First-principles data

compound & space group & system & theory & volume [Å³ per atom] \\
\hline
SrRh2P2 & I4/mmm & no spin & r²SCAN & 18.5 \\